Computed values

optB88-vdW//r²SCAN+rVV10 run on clean (110) surface of tungsten, tetrakis(dimethylamido)hafnium adsorbed on a full inhibitor layer of 1,3-dimethylimidazol-2-ylidene (bound by IMe → C5H7N2* + ½ H2; 3.4 per nm²), less one molecule per cell,, 1.48 nm² cell (remark: not checked against measurements) finished: molecular adsorption energy (negative if bound) = -1.18 eV
r²SCAN+rVV10 on rev-vdW-DF2 geometries run on pristine m-HfO₂(1̄11), ordered monolayer of the sulfonic acid C10H5F17O3S (R-SO3H → RSO3* + H*, R = 1H,1H,2H,2H-perfluorodecyl, H* on a surface anion), 2.29 molecules per nm², 1 per cell (remark: this kind of calculation missed its lab check; such changes were mostly too negative) finished: change in work function on coating (the step in the vacuum level, with no band bending) = -0.33 eV
r²SCAN+rVV10 run on amorphous SiO2 with 4.1 OH per nm², reaction O-[C4H12NSi]* + Hf(NO3)4 → O-Hf(NO3)3* + [C4H12NSi]NO3 at a full inhibitor layer of bis(dimethylamino)dimethylsilane (bound by SiMe2(NMe2)2 + H* → SiC4H12N* + C2H7N; 2.1 per nm²), 1.45 nm² cell (remark: one patch of a glass that a learned potential made; the slab has a lower form) finished: Bader charge of the reacting Si atom at the transition state = 3.03 e, Bader charge of the reacting Hf atom at the transition state = 2.70 e
HSE06 hybrid DFT run on Si₃N₄/GaN stack with interfaces on the polar GaN faces, Si atom (bonded to 4 N at 1.65 to 1.84 Å; 5.1 Å into the amorphous Si3N4 from the interface at the Ga face (0001) of GaN) in a stack (remark: one small model of the interface) finished: intrinsic-atomic-orbital (IAO) charge of Si (ground state) = 1.47 e
RPA+rSE@PBEsol//r²SCAN+rVV10 run on NH₃ adsorbate on a substrate-free WSe₂ monolayer, coverage 0.66 per nm², intact (remark: not checked against measurements) finished: adsorption energy (negative if bound) = -0.16 eV
r²SCAN+rVV10 run on one Sc atom on free-standing monolayer 1H-WSe2 with two Se vacancies, one in each face and as close as they can be, where it lands (remark: this method missed its lab check) finished: distance from the sheet's mid-plane = 2.15 Å
rev-vdW-DF2 run on reaction Mo(PhEt)2* → Mo(cyclo[C(CHCH3)CHCHCHCHCH])(PhEt)* + H* on Mo(110) precovered with 9.1 NH per nm², 1.75 nm² cell, PhEt: ethylbenzene (remark: the layer rearranges into a higher form than its reference, and a lower one may exist) finished: C-H distance in the transition state (breaking bond) = 1.48 Å, magnitude of the transition state's imaginary frequency (rigid slab) = 838 cm-1, net Bader charge on the adsorbate in the transition state = -1.00 e, zero-point correction to the forward barrier = -0.29 eV
ωB97M-V//ωB97X-D3(BJ) run on gas-phase dissociative ionization e⁻ + EtCOOH → C2H5⁺ + HOCO + 2 e⁻, parent molecule: propionic acid finished: thermochemical threshold energy at 0 K = 12.04 eV
scalar-relativistic CCSD(T) run on an isolated pair of neutral Mo and Bi atoms, lowest electronic state found, classical scattering by the repulsive part of the potential, by centre-of-mass energy (remark: not checked against measurements) finished: momentum-transfer cross section (at 100 eV) = 5.92 Å², momentum-transfer cross section (at 300 eV) = 3.75 Å², momentum-transfer cross section (at 1000 eV) = 2.12 Å², momentum-transfer cross section (at 3000 eV) = 1.18 Å²
r²SCAN with semicore states run on amorphous oxide with a metal composition of In:Ga:Zn = 2:2:1, Ga atom (bonded to 4 O at 1.83 to 1.89 Å), defect-free, quenched sample 6 (remark: such values missed their lab check; a learned potential made the glass) finished: quadrupole coupling C_Q of ⁷¹Ga = -12.8 MHz
rev-vdW-DF2//r²SCAN+rVV10 run on Co(0001) bearing 4.8 terrace F per nm², etch step *CoF + *F → CoF2(g) (the Co is an adatom, and takes F from the terrace), 0.84 nm² cell (remark: not checked against measurements; the initial surface has a lower form; the open-shell product is less sure) finished: reaction energy (to the separated products) = 2.51 eV
r²SCAN+rVV10 run on one Ni atom on free-standing monolayer h-BN with a single B vacancy whose 3 rim atoms are replaced by O (remark: this method missed its lab check) finished: binding energy (at its deepest site, against the free atom, positive if bound) = 0.75 eV, energy relative to bulk Ni (at its deepest site) = 4.10 eV, energy relative to an adatom on the pristine sheet (at its deepest site) = -0.09 eV
r²SCAN+rVV10//rev-vdW-DF2 run on TaCp(NH)(CO) adsorbed on N-terminated ε-TaN(10-11) (remark: the same calculation in rev-vdW-DF2 missed its lab check) finished: formation energy (against Ta(s), CH4(g), H2O(g), NH3(g) and H2(g)) = 3.17 eV
ωB97M-V//ωB97X-D3(BJ) run on gaseous CoF3, name: cobalt trifluoride finished: change in the anion's energy on relaxing from the neutral's geometry = -0.48 eV
DFT-LDA run on tetragonal (P42/nmc) Hf₀.₂₅Zr₀.₇₅O₂ doped with 6.25 at.% Ge (cation basis), stress-free, one quasi-random Zr23Hf7Ge2O64 cell (remark: not checked against measurements; the cell is held, and may deform if free) finished: mean optical permittivity = 5.44
B2GP-PLYP-D3(BJ)//ωB97X-D3(BJ) run on gas-phase EI fragmentation pathway ZnH(SiH₃) + e⁻ → Zn(SiH₃) + H⁺ + 2e⁻ (remark: not checked against measurements) finished: thermochemical threshold energy at 0 K = 16.69 eV
harmonic transition-state theory on optB88-vdW//rev-vdW-DF2 run on the reaction Rh(CH2CHCH2)(CO)* → Rh(CH2CHCH2)* + CO* on Si-terminated MnP-type RhSi(011) (axes b < a < c) (remark: the same calculation in rev-vdW-DF2 missed its lab check on barriers; only an estimate, as no saddle converged) finished: log10 of the forward rate constant in s⁻¹ (200 °C) = -2.1, log10 of the forward rate constant in s⁻¹ (300 °C) = 0.4, log10 of the forward rate constant in s⁻¹ (400 °C) = 2.1, log10 of the backward rate constant in s⁻¹ (300 °C, per site at unit coverages) = 4.4
r2SCAN meta-GGA run on Si₂N₂O layer on Si(001), Si dangling bond (backed by three Si, a centre of the Pb family) with added H near the interface, 0.9 Å into the Si from interface 1 (remark: one site in one model; a lower structure may be missing; the same calculation in HSE06 missed its lab check) finished: binding energy (positive if bound) relative to a free H atom (charge 0 before and after) = 3.24 eV, binding energy (positive if bound) relative to a free H atom (Fermi level at the VBM of Si) = 3.24 eV, binding energy (positive if bound) relative to a free H atom (Fermi level at mid-gap of Si) = 3.24 eV, binding energy (positive if bound) relative to a free H atom (Fermi level at the CBM of Si) = 3.24 eV
PBE0-D3(BJ)//ωB97X-D3(BJ) run on gaseous ZnMe(iPr), name: isopropyl(methyl)zinc finished: vertical ionization energy = 8.41 eV
HSE06 on r²SCAN geometries run on amorphous oxide with a metal composition of In:Ga:Zn = 4:2:3, Ga atom (bonded to 4 O; 3.61 Å from the defect) at an O vacancy holding two H (charge 0; as two H on metals; the missing O was bonded to 4 In; nearest metals In at 2.1 Å, In at 2.2 Å, In at 2.6 Å, In at 2.6 Å and In at 3.3 Å) (remark: such values missed their lab check; a learned potential made the glass) finished: quadrupole coupling C_Q of ⁷¹Ga = -22.7 MHz
LAK on r²SCAN geometries run on In-Ga-O in the amorphous phase (In:Ga at. ratio 1:1), O atom (bonded to 1 In and 2 Ga; 3.77 Å from the defect) at interstitial H (charge +1; as a hydroxyl; nearest metals Ga at 2.4 Å, In at 2.6 Å, In at 2.6 Å, In at 2.9 Å and In at 3.2 Å) (remark: such values missed their lab check; a learned potential made the glass; the sign means little, as η is near 1) finished: quadrupole coupling C_Q of ¹⁷O = 3.31 MHz
rev-vdW-DF2 run on CCCC(a) → 2 C2(a) over Rh(111) finished: C-C distance in the transition state (breaking bond) = 2.28 Å, magnitude of the transition state's imaginary frequency (rigid slab) = 227 cm-1, net Bader charge on the adsorbate in the transition state = -1.14 e, zero-point correction to the forward barrier = -0.06 eV
DFT (PBEsol) run on polar orthorhombic (Pca21) HfO2 with Se on 6.25% of the anion sites, stress-free, Hf32O60Se4 cell, uniform polarization reversal with oxygen crossing the cation planes, through Pbcm (remark: not checked against measurements) finished: switching barrier = 76.1 meV per formula unit, energy of the reversed state relative to the start, with the dopants left in place = -0.1 meV per formula unit, spontaneous polarization (half the charge switched along c) = 50.2 μC/cm²
ωB97M-V//r²SCAN+rVV10 run on HBr adsorbate on a substrate-free MoS₂ monolayer, coverage 0.72 per nm², intact (remark: not checked against measurements) finished: adsorption energy (negative if bound) = -0.18 eV
CCSD(T)//ωB97X-D3(BJ) run on reaction Ru(CO)(N₂)(g) → Ru(CO)(g) + N₂(g) (remark: not checked against measurements) finished: bond dissociation energy at 0 K = 0.80 eV
RPBE//rev-vdW-DF2 run on gamma-Co₂Zn₁₁ (remark: not checked against measurements) finished: harmonic free energy of formation at 200 °C = -0.050 eV/atom, harmonic free energy of formation at 300 °C = -0.046 eV/atom, harmonic free energy of formation at 400 °C = -0.042 eV/atom
B2GP-PLYP-D3(BJ)//ωB97X-D3(BJ) run on gas-phase dissociative electron attachment e⁻ + CF3CH=CHCF3 → CF3CHCH⁻ + CF3, parent molecule: (E)-1,1,1,4,4,4-hexafluoro-2-butene (remark: not checked against measurements) finished: thermochemical threshold energy at 0 K = 3.02 eV
harmonic transition-state theory on r²SCAN+rVV10//rev-vdW-DF2 run on the reaction Mo(NH3)F2* → MoF2* + NH3* on Mo/N-terminated β-Mo2N(001) (remark: the same calculation in rev-vdW-DF2 missed its lab check on barriers; the program warned about an electronic state) finished: log10 of the backward rate constant in s⁻¹ (300 °C, per site at unit coverages) = 6.8
transition-state theory on r²SCAN+rVV10 run on Si(001)-(2×1):H surface, apart from the reacting sites, reaction Ge2H6(g) → GeH3* + GeH3* (dissociative adsorption; GeH3 goes to the Si atom and GeH3 to the Ge atom) at the two atoms of one dimer (bare Si and bare Ge), 2.36 nm² cell (remark: this method missed its lab check on barriers; a lower path may exist) finished: log10 of the rate constant of crossing the barrier in s⁻¹ (from the adsorbed state, 800 °C) = 9.3, log10 of the rate constant of crossing the barrier in s⁻¹ (from the adsorbed state, 1000 °C) = 9.9
LAK + defect scattering theory run on intermetallic Al₃Sc [Pm3̄m], point defect Ni_Al (remark: not checked against measurements) finished: residual resistivity in the dilute limit = 10.8 μΩ cm per at.%
RPBE-D3//r²SCAN+rVV10 run on SiHMe3 adsorbed on bare amorphous InGaZnO4, coverage 0.86 per nm², intact (remark: not checked against measurements; one small patch, and a learned potential made the glass; at best metastable, as a reacted form is lower in r2SCAN+rVV10) finished: adsorption energy (negative if bound) = -1.02 eV
RPBE//r²SCAN+rVV10 run on initially bare Si(111), with adatoms and rest atoms (2×2), after adsorbing 11.7 H per nm², removal of one surface atom as SiH2(g), 1.53 nm² cell (remark: not checked against measurements; a rebuilt layer, which a real surface needn't reach; an upper bound) finished: removal energy (at the easiest site found, with any ligands taken from the surface) = 2.43 eV